Simulation summary

formula; system; method; remark; transition level above valence band of Si0.75Ge0.25 (0/-1) [eV]
V_Si defect in the near-interface region of SiO₂-on-Si₀.₇₅Ge₀.₂₅(110) with Si₀.₇₅Ge₀.₂₅ pseudomorphically strained to Si; 6.7 Å into Si₀.₇₅Ge₀.₂₅ from interface 1, local environment 2 Ge + 2 Si; r2SCAN meta-GGA; "one site in one model; the same calculation in HSE06 missed its lab check"; 0.31
Fe on Si's site near the interface of pseudomorphic Si0.75Ge0.25 on Si(001); 2.1 Å into the Si0.75Ge0.25 from interface 1, at a site bonded to 4 Si; r2SCAN meta-GGA; one site in one model; 0.23